{"formula": "P42/nmc tetragonal ZrO₂ containing 6.25% cerium on the metal sites", "case": "coherent with the (111) plane of the polar phase at +3% biaxial strain, in its own most stable orientation, one SQS supercell (Zr₃₀Ce₂O₆₄)", "xc": "DFT-r2SCAN", "remark": "the same calculation in r2SCAN+rVV10 missed its lab check; the tetragonal cell is distorted, and is tetragonal only on average", "total energy difference with respect to the Pca2_1 ferroelectric film [meV per formula unit]": -1.2}
{"formula": "AlTi4N3", "sg": "P63/mmc", "case": "r2SCAN structure", "xc": "LAK + Boltzmann transport with a constant relaxation time", "remark": "the same calculation in r2SCAN missed its lab check on Hall coefficients for a constant mean free path; a component's sign depends on the scattering that is assumed", "initial slope dρ_H/dB of the ordinary Hall resistivity for B ∥ a at 295 K (negative if electron-like) [×10⁻¹⁰ m³/C]": -21.0, "ordinary Hall resistivity per unit field ρ_H/B at 295 K for weak B along c (negative for electron-like conduction) [×10⁻¹⁰ m³/C]": -30.0, "orientationally averaged weak-field ordinary Hall coefficient at 295 K [×10⁻¹⁰ m³/C]": -24.0}
{"formula": "the gas-phase dissociation SnH3(CF3)⁺ → SnH2(CF3) + H⁺", "xc": "ωB97M-V//ωB97X-D3(BJ)", "remark": "not checked against measurements", "dissociation energy at 0 K [eV]": 6.77}
{"formula": "Σ43 (761)[-111] symmetric tilt grain boundary in bcc Mo", "xc": "DFT-r2SCAN", "remark": "this method missed its lab check", "interfacial energy of the grain boundary [J/m2]": 1.662, "area-normalised excess volume [angstrom]": 0.15}
{"formula": "monoclinic HfO2", "sg": "P21/c", "case": "Mo on Hf's site, charge -1, spin 3/2, about C1 symmetry, nucleus: Hf with 7 O at 2.05 to 2.24 Å, 3.16 Å from the atom with the most spin", "xc": "DD-PBE0 on HSE06 geometries", "site spin magnetisation (Voronoi-cell integration) [electrons]": 0.003}
{"formula": "silicon-I", "case": "Cu_Si, charge 0, spin 1/2, about Cs symmetry, nucleus: Si with 4 Si at 2.36 to 2.37 Å, 3.87 Å from the atom with the most spin, mean of 2 alike", "xc": "DD-PBE0 on HSE06 geometries", "remark": "not the lowest state that a search found; not HSE06's ground state; may be spin-contaminated; sensitive to the k-mesh", "site spin magnetisation (Voronoi-cell integration) [electrons]": 0.019}
{"formula": "SiO₂(101) (α-cristobalite, 4.9 single silanols/nm²)", "case": "band of the bend of OH bonded to Si (the lower in wavenumber of 2 such; one mode per cell) at the reacting site before the step O-H* + SiPh(OMe)3 → O-SiPh(OMe)2* + MeOH, 1.6 nm² per periodic cell", "xc": "DFT-PBEsol", "remark": "such values missed their lab check in r2SCAN+rVV10", "ν̃_harm [cm-1]": 922}
{"formula": "ZrPdGe", "sg": "No. 62", "case": "r2SCAN-relaxed structure, b < a < c", "xc": "r2SCAN + Boltzmann transport with a constant mean free path", "remark": "this method missed its lab check; its Fermi surface is small, so slight doping could change this greatly; the bands' parts of the mean Hall coefficient nearly cancel, so unequal scattering could change even its sign", "initial slope dρ_H/dB of the ordinary Hall resistivity for B ∥ a at 295 K (negative if electron-like) [×10⁻¹⁰ m³/C]": -278, "ordinary Hall coefficient for B ∥ b and ω_cτ ≪ 1 at 295 K (R_H < 0 for electrons) [×10⁻¹⁰ m³/C]": 91.1, "ordinary Hall resistivity per unit field ρ_H/B at 295 K for weak B along c (negative for electron-like conduction) [×10⁻¹⁰ m³/C]": 94.4, "orientationally averaged weak-field ordinary Hall coefficient at 295 K [×10⁻¹⁰ m³/C]": -30.8}
{"formula": "C₄H₇NO₄(aq)", "case": "singlet, closed by a hydrogen bond from an acidic OH to another of its oxygens, protonated at amine N and carboxyl O; ligand, in any protonation state: L-aspartate", "xc": "ωB97M-V/SMD//B3LYP-D4 with no outer waters", "charge of the most negative donor atom in the intrinsic atomic orbital basis [e]": -0.69, "intrinsic atomic orbital (IAO) charge of the most positive hydrogen [e]": 0.391}
{"formula": "Ge(111), with one H on each top Ge atom", "case": "etch step (*Ge)3GeH + HBr(g) → (*Ge)2GeHBr + *GeH (HBr breaking the Ge-Ge back bond), 1.25 nm² cell", "xc": "RPBE//r2SCAN+rVV10", "remark": "not checked against measurements", "adsorption energy of the pre-reaction complex (negative if exothermic) [eV]": 0.05, "ΔE (separated reactants → product) [eV]": 0.73}
{"formula": "Be-doped tetragonal (P42/nmc) Hf₀.₅Zr₀.₅O₂ with Be on 3.12% of cation sites and compensating vacancies on 1.56% of O sites", "case": "fully relaxed, single Zr₁₆Hf₁₅BeO₆₃ SQS", "xc": "DFT (LDA)", "remark": "not checked against measurements; the cell is held, and may deform if free", "average high-frequency dielectric constant ε_∞": 5.30}
{"formula": "clean RuAl(110)", "case": "C atom (bonded to 3 H and Si; one of 2 alike) of intact adsorbed SiMe2(NMe2)2, θ = 1.00 nm⁻²", "xc": "r2SCAN on r2SCAN+rVV10 geometries", "remark": "the hole is probably overscreened in this small cell", "Bader charge of C with the core hole (hole charge included) [e]": -1.46, "ΔN_Bader of the adsorbate (core-hole state minus ground state, overestimates charge transfer)": 0.43}
{"formula": "gas-phase dissociative electron attachment e⁻ + MoO2(NMe2) → MoO(NMe2) + O⁻", "xc": "r2SCAN-D4//ωB97X-D3(BJ)", "remark": "not checked against measurements", "thermodynamic threshold energy at 0 K [eV]": 5.34}
{"formula": "unimolecular decomposition of isolated B(SiH₃)⁻ to SiH₃⁻ and atomic B", "xc": "ωB97M-V//ωB97X-D3(BJ)", "remark": "not checked against measurements", "dissociation energy at 0 K [eV]": 2.04}
{"formula": "step in which adsorbed Ti(NH₂)F₃ and adsorbed H react to give adsorbed Ti(NH₂)F₂ and adsorbed HF on N/Ti-terminated TiN(100)", "xc": "RPBE//rev-vdW-DF2", "remark": "freeing the products takes more than this barrier; a reactant or product has no intact minimum", "activation energy E_a (reference: reactants adsorbed separately) [eV]": 1.97}
{"formula": "ScAl₇N₈", "sg": "No. 8", "case": "Mg_Sc, ordered alloy, chemical potentials referenced to the elemental phases", "xc": "DFT-HSE06", "remark": "a hybrid suits this metal reservoir poorly; not checked against measurements", "formation energy with the Fermi level at midgap [eV]": 2.02, "most stable charge state with the Fermi level at midgap [e]": -1, "E_f(q = 0, E_F = E_VBM) [eV]": 3.86, "E_f(q = -1, E_F = E_VBM) [eV]": 4.71}
{"formula": "gaseous C2H6", "case": "at 10 Pa with 100 Pa N₂ as the bath gas", "xc": "unimolecular rate theory on r2SCAN-D4//PBE0-D3(BJ)", "remark": "the same calculation in ωB97M-V missed its lab check on main-group rates; faster routes may be missing", "decadic logarithm of the maximum total rate coefficient for single-step unimolecular decomposition in s⁻¹ at 100 °C": -30.7, "decadic logarithm of the maximum total rate coefficient for single-step unimolecular decomposition in s⁻¹ at 200 °C": -20.9, "decadic logarithm of the maximum total rate coefficient for single-step unimolecular decomposition in s⁻¹ at 300 °C": -14.6, "decadic logarithm of the maximum total rate coefficient for single-step unimolecular decomposition in s⁻¹ at 400 °C": -10.2, "temperature at which the maximum estimate of the total one-step unimolecular dissociation rate reaches 0.01 s⁻¹ [°C]": 745}
{"formula": "GaAl₇N₈", "sg": "No. 8", "case": "Mo_Al, ordered alloy, Wyckoff position 4b, coordinated by 4 N at an average distance of 1.89 Å", "xc": "DFT-r2SCAN", "remark": "this charge state isn't settled", "distance between Mo and its nearest neighbor N in the 0 charge state [angstrom]": 2.05, "off-center displacement of Mo (charge state 0) [angstrom]": 0.12, "distance between Mo and its nearest neighbor N in the -1 charge state [angstrom]": 2.08, "off-center displacement of Mo (charge state -1) [angstrom]": 0.18}
{"formula": "electron-induced heterolytic cleavage SiHI → SiH⁺ + I⁻ in the gas phase", "xc": "r2SCAN-D4//ωB97X-D3(BJ)", "remark": "not checked against measurements", "thermodynamic threshold energy at 0 K [eV]": 8.24}
{"formula": "isolated neutral Ba–Bi diatomic system", "case": "lowest-energy state found, zero impact parameter, as a function of c.m. collision energy", "xc": "scalar-relativistic Hartree-Fock", "remark": "not checked against measurements; lacks spin-orbit coupling, which matters here", "minimum internuclear distance at a collision energy of 1 eV [angstrom]": 2.711, "minimum internuclear distance at a collision energy of 3 eV [angstrom]": 2.430, "minimum internuclear distance at a collision energy of 10 eV [angstrom]": 2.077, "minimum internuclear distance at a collision energy of 30 eV [angstrom]": 1.738, "minimum internuclear distance at a collision energy of 100 eV [angstrom]": 1.377}
{"formula": "amorphous SiOCN with 11 at.% H (Si₄₀O₄₀N₁₈C₁₀H₁₄ model)", "case": "one CO2 molecule, site: one cell's bottleneck, ring: 10 Si, 3 C, 7 O, center to nearest atom of undisturbed glass: 1.48 Å, shortest contact: O–H 2.06 Å", "xc": "r2SCAN on r2SCAN+rVV10 geometries", "remark": "not checked against measurements; the glass is a bond-switching model; for the intact gas, which may also react with the glass", "activation energy for permeation, from the gas phase to the top of the easiest path through the glass [eV]": 0.97, "overall diffusion barrier along the optimal minimum-energy path (MEP) through the glass, referenced to the lowest-energy site [eV]": 1.21}
{"formula": "amorphous 1:3:6 indium-gallium-zinc oxide", "case": "O atom (bonded to 2 In and 1 Zn at 1.97 to 2.15 Å), pristine, quenched model 4", "xc": "LAK on r2SCAN geometries", "remark": "such values missed their lab check; a learned potential made the glass", "oxygen-17 quadrupolar coupling C_Q [MHz]": -2.70}
{"formula": "gaseous Mn(dmae)2", "case": "dmae: 2-dimethylaminoethoxo", "xc": "PBE0-D3(BJ)", "dipole moment [D]": 3.75, "E(HOMO) [eV]": -5.00, "theoretical E_gap (HOMO-LUMO) [eV]": 4.63, "ZPE [kJ/mol]": 757.0, "standard-state entropy at 298 K [J/(mol K)]": 542, "harmonic frequency of the strongest IR band [cm-1]": 1156}
{"formula": "an adlayer of NH2 on Si-terminated TaSi2(10-12)", "case": "1.53 nm² cell", "xc": "optB88-vdW//rev-vdW-DF2", "remark": "not checked against measurements; the surface itself rearranges", "ΔE_f per adsorbate at 5.9 nm^-2 vs. NH₃(g) and H₂(g), mean [eV]": -0.92, "ΔE_f per adsorbate at 7.9 nm^-2 vs. NH₃(g) and H₂(g), mean [eV]": -0.88, "ΔE_f per adsorbate at 9.8 nm^-2 vs. NH₃(g) and H₂(g), mean [eV]": -0.71, "ΔE_f per adsorbate at 11.8 nm^-2 vs. NH₃(g) and H₂(g), mean [eV]": -0.59, "ΔE_f per adsorbate at 15.7 nm^-2 vs. NH₃(g) and H₂(g), mean [eV]": -0.37}
{"formula": "a-InGaZnO₄ obtained at a quenching rate of 3 K ps⁻¹", "case": "O atom (bonded to 1 In, 1 Ga and 1 Zn; 3.93 Å from the defect) at an O vacancy (charge 0; the missing O was bonded to 2 In and 1 Zn; nearest metals In at 1.8 Å, In at 1.9 Å, Zn at 2.0 Å, Ga at 3.0 Å and Zn at 3.4 Å)", "xc": "DFT-r2SCAN", "remark": "such values missed their lab check; a learned potential made the glass", "oxygen-17 quadrupolar coupling C_Q [MHz]": 4.24, "quadrupolar asymmetry parameter η_Q": 0.50}
{"formula": "isolated neutral Cr–Co diatomic system", "case": "lowest potential curve found, separated-atom asymptote set to zero", "xc": "scalar-relativistic ωB97M-V", "remark": "not checked against measurements", "interatomic potential at 0.5 Å [eV]": 1092.9, "interatomic potential at 0.6 Å [eV]": 552.6, "interatomic potential at 0.7 Å [eV]": 298.3, "interatomic potential at 0.8 Å [eV]": 170.4, "interatomic potential at 0.9 Å [eV]": 99.27, "interatomic potential at 1 Å [eV]": 57.60}
{"formula": "Ru(CH2)Cp(CO)2 adsorbed on Ru(0001)", "xc": "rev-vdW-DF2", "remark": "some starts fell apart, so it may be short-lived", "shortest ruthenium-ruthenium bond from adsorbate to surface [angstrom]": 2.72, "nearest-neighbour C_ads–Ru_surf distance [angstrom]": 2.06, "nearest-neighbour H_ads–Ru_surf distance [angstrom]": 1.88, "nearest-neighbour O_ads–Ru_surf distance [angstrom]": 2.15, "longest Ru-C bond length in the adsorbate [angstrom]": 2.27, "adsorbate C–H bond length [angstrom]": 1.17}
{"formula": "H-covered Si(001)-2×1", "case": "reaction SiH4(g) + H* → SiH3* + H2(g) (exchange with a surface group; the two bonds swap partners) at a surface Ge atom next to Si, in-plane supercell area 2.36 nm²", "xc": "transition-state theory on RPBE//r2SCAN+rVV10", "remark": "not checked against measurements", "decadic logarithm of the rate per available site in 1/s, from the gas phase over the barrier, at 1 Torr and 400 °C": -16.3, "decadic logarithm of the rate per available site in 1/s, from the gas phase over the barrier, at 1 Torr and 600 °C": -11.6, "decadic logarithm of the rate per available site in 1/s, from the gas phase over the barrier, at 1 Torr and 800 °C": -8.7, "decadic logarithm of the rate per available site in 1/s, from the gas phase over the barrier, at 1 Torr and 1000 °C": -6.6}
{"formula": "HfO₂/SiO₂/Si₀.₇₅Ge₀.₂₅(001) (channel strained to Si)", "case": "Si atom (bonded to 1 Si at 2.33 Å and 3 Ge at 2.37 to 2.38 Å; 5.9 Å into the Si0.75Ge0.25 from the Si0.75Ge0.25/SiO2 interface at the channel's lower face) in a stack", "xc": "HSE06 ΔSCF", "remark": "atoms' shifts narrowly missed their lab check; one small model of the interface; the alloy is an ordered stand-in; the frozen core made Si's shifts 12% too large in test molecules", "Si 2p core-level shift with respect to the mean binding energy in the Si₀.₇₅Ge₀.₂₅ interior [eV]": -0.08}
{"formula": "pseudomorphic Nb on clean TaC(100)", "case": "film thickness of 2 monolayers", "xc": "r2SCAN+rVV10", "remark": "a stack has a lower form in a 2×2 cell", "work function Φ [eV]": 3.89, "shortest adlayer–C(substrate) interatomic distance, first adlayer [angstrom]": 2.19, "average Bader charge of the first-layer atoms [e]": 0.42, "abs(μ_spin) per atom (Hirshfeld, top layer) [μ_B]": 0.00, "top-layer ε_d relative to E_F [eV]": 0.76}
{"formula": "dissociation of CF₃CH₂I into CH₂ICF₂ and F in the gas phase", "case": "parent molecule: 1,1,1-trifluoro-2-iodoethane", "xc": "CCSD(T)//ωB97X-D3(BJ)", "remark": "not checked against measurements", "bond dissociation energy (BDE) at 0 K [eV]": 5.22}
{"formula": "extra aluminum atom in a borosilicate glass with four B to 15 Si atoms", "case": "charge state 0, averaged over cells", "xc": "DFT-r2SCAN", "remark": "the glass is a bond-switching model", "Bader net charge q_B of Al at the initial site of the migration path [e]": 2.21, "net spin moment at the start of migration [μ_B]": 1, "d_NN(Al) in the initial state of migration [angstrom]": 1.70, "elastic strain energy of the glass network at the start of migration [eV]": 9.86}